DFT results

Formula & System & Functional & Remark & Result \\
\hline
hydroxylated monoclinic HfO2(-111), with 2.3 terminal OH and 2.3 bridging OH per nm² & reaction O-H* + SiH3(NSi2H6) → O-SiH3* + disilazane (first ligand exchange), 1.31 nm² cell & r²SCAN+rVV10 & a more strongly bound state lies off this path & ΔZPE_ads before reaction 0.07 eV \\
SiO$_2$(101) surface (α-cristobalite) bearing 4.9 OH/nm² as single silanols & reaction O-Zr(NMe2)3* + H2O → O-Zr(NMe2)2(OH)* + HNMe2 (co-reactant's ligand exchange; following O-H* + Zr(NMe2)4 → O-Zr(NMe2)3* + HNMe2; the grafted Zr is bonded to one O and one OH of the surface), in-plane supercell area 1.63 nm² & r²SCAN+rVV10 & the starting surface has a lower form & ΔZPE_ads before reaction 0.13 eV \\
dimer-reconstructed Si(100)-(2×1) surface with each dimer atom capped by one F & etch step F2(g) → F (on a further Ge and a further Si) + F (on a further Si), with the surface's Ge-Si parted (the first reaction of F2 near the Si-Ge back bond of (*Ge)SiF3; once the site has reacted with 2 F2; Ge in place of three of the site's Si neighbours), 1.18 nm² slab cell & r²SCAN+rVV10 & - & zero-point energy correction to the pre-reaction adsorption energy 0.02 eV; ZPE correction to the reaction energy (separated reactants → product) 0.07 eV \\
clean Si(001)-(2×1) with a top layer of Ge & reaction SiH2Cl2(g) → SiH2Cl* + Cl* (dissociative adsorption; the two halves go to facing atoms of two dimer rows) at whichever two nearby dimer atoms give the lowest path (bare Ge and bare Ge), in-plane supercell area 2.36 nm² & r²SCAN+rVV10 & - & ΔZPE_ads before reaction 0.01 eV; ZPE correction to the reaction energy, separated reactants → product 0.01 eV \\